Computed values

crystal, space group, system, method, remark, surface energy [J/m2], experimental value
AgAuCuSn, P3m1, "(11-20) surface, 4.2 Å film", PET-OMAD-S (machine-learned potential), -, 0.9, -
Au2InSn(100) surface, "Pmn2_1, no. 31", film thickness 8.1 Å, DFT-PBE, doubtful: it includes the strain energy of another functional's geometry, 0.6, -
TlGaPAs(11-20) surface, "P3m1, no. 156", film thickness 6.1 Å, DFT-PBE, doubtful: it includes the strain energy of another functional's geometry, 0.3, -
TiMoSi2(010) surface, "P-6m2, no. 187", film thickness 7.3 Å, PET-OMat-S (machine-learned potential), -, 1.9, -
SiC (silicon carbide), "R-3m, no. 166", "(11-20) facet, film thickness 6.1 Å", MEAM (force field), -, 3.4, SiC (phase not stated): mean surface energy = 2.8 J/m² (ceramic)
Ti3MoCo2, Fmm2, "(110) surface, 4.3 Å film", DFT (LDA), doubtful: it includes the strain energy of another functional's geometry, 2.5, -
B3NP2(100) surface, "Imm2, no. 44", film thickness 7.5 Å, DFT-r2SCAN, -, 1.2, -
CoNiAl2(001) surface, "P2_1, no. 4", film thickness 13.7 Å, DFT-r2SCAN, doubtful: it includes the strain energy of another functional's geometry, 2.7, -
CrPAs(100) surface, "C2/m, no. 12", film thickness 7.3 Å, DFT-PBEsol, doubtful, 1.5, -
marcasite-type copper diselenide(100) surface, -, film thickness 5.1 Å, DFT-r2SCAN, doubtful: it includes the strain energy of another functional's geometry, 0.5, -
B1 zirconium nitride(001) surface, -, film thickness 6.9 Å, vdW-DF, doubtful: it includes the strain energy of another functional's geometry, 1.5, -
NbW2Mo3(010) surface, "Cmm2, no. 35", film thickness 6.8 Å, DFT-PBE, -, 2.9, -
Hf2VC3(100) surface, "C2/m, no. 12", film thickness 6.8 Å, PET-OMat-S (machine-learned potential), -, 1.7, -
Ga3PAs2(010) surface, "Imm2, no. 44", film thickness 12.0 Å, PET-OMAD-S (machine-learned potential), -, 0.7, -
6R-calcium disilicide(11-20) surface, "R-3m, no. 166", film thickness 3.9 Å, DFT-r2SCAN, doubtful: it includes the strain energy of another functional's geometry, 0.9, -
Ga2AlNAs2, I-4m2, "(100) surface, 7.5 Å film", DFT (LDA), doubtful: it includes the strain energy of another functional's geometry, 0.8, -
In2Te5 (diindium pentatelluride), "I4/m, no. 87", "(100) facet, film thickness 8.0 Å", DFT-PBEsol, -, 0.2, -
ordered Sn0.2Ge0.8S0.2Te0.8(010) surface, "Cm, no. 8", film thickness 8.4 Å, DFT (LDA), doubtful: it includes the strain energy of another functional's geometry, 0.4, -
MgC2 (magnesium acetylide), "I4/mmm, no. 139", "(001) facet, film thickness 11.2 Å", DFT-r2SCAN, -, 1.1, -
wurtzite GaP, P63mc, "(10-10) surface, 13.5 Å film", PET-OMat-S (machine-learned potential), -, 0.6, "GaP (F-43m): surface energy = 0.94 J/m² ((110) face, fracture energy, fracture experiments)"
Cu3Au-type MnPt3(111) surface, -, film thickness 6.7 Å, revPBE, doubtful: it includes the strain energy of another functional's geometry, 1.4, -
Mg2Ag5(001) surface, "C2/m, no. 12", film thickness 19.8 Å, DFT-PBE, -, 1.0, -
Z phase (NbCrN), -, "(100) facet, film thickness 6.0 Å", DFT-r2SCAN, doubtful: it includes the strain energy of another functional's geometry, 3.3, -
phenacite-type germanium nitride(0001) surface, -, film thickness 6.2 Å, DFT-PBE, doubtful: it includes the strain energy of another functional's geometry, 1.9, -